DFT results

crystal & space group & case & functional & remark & ΔE$_{sub}$ [eV] \\
\hline
Y2MnPt3Si4 & P-4m2 & Mn-site Ni (NiMn), substitution level 1/4 & DFT-r2SCAN & doubtful: the cells may be in different spin or electronic states, so their differences needn't come from the stated change & -3.15 \\
AlIn$_4$AgTe$_8$ & #111 & Sb atom occupying a Te lattice site (next to 1 Ag and 2 In), site fraction 1/16 & DFT (LDA) & - & 0.91 \\
NbTiHf$_2$Si$_8$ & #21 & Sc atom occupying a Hf lattice site, site fraction 1/8 & AM05 & doubtful: it includes the strain energy of another functional's geometry & 0.45 \\
tetragonal Nb$_4$N$_3$ & - & W atom occupying a Nb lattice site (5-fold site), site fraction 1/20 & optPBE-vdW & doubtful: it includes the strain energy of another functional's geometry & 1.87 \\
Bi$_3$Y$_8$SbTe$_4$ & #166 & Se atom occupying a Te lattice site (site 1 of 2), site fraction 1/8 & PET-OMAD-S (machine-learned potential) & - & -0.61 \\
NbZr$_3$C$_2$N$_2$ & #187 & W atom occupying a Nb lattice site, site fraction 1/4 & DFT-HSE06 & - & 1.17 \\
yttrium tetraboride & #127 & La atom occupying an Y lattice site, site fraction 1/8 & DFT-HSE06 & - & 0.31 \\
La3PbC & R-3m & Bi substituting for Pb, 1 in 7 & r2SCAN+SOC & doubtful: it includes the strain energy of another functional's geometry & -0.23 \\
CuIr$_4$La$_2$P$_3$ & #115 & Sb atom occupying a P lattice site (5-fold site), site fraction 1/9 & PET-OMat-S (machine-learned potential) & - & 1.18 \\
Ag$_2$Gd & #139 & Zr atom occupying a Gd lattice site, site fraction 1/9 & DFT-PBEsol & - & 0.70 \\
Ga$_5$NPAs$_3$ & #44 & C atom occupying a N lattice site, site fraction 1/5 & MACE-MPA-0+D3(BJ) (machine-learned potential) & - & 1.80 \\
Al$_5$Ag$_2$Ni & #160 & Au atom occupying an Ag lattice site (next to 6 Ag and 6 Al), site fraction 1/8 & OFR2 & doubtful: it includes the strain energy of another functional's geometry & -0.46 \\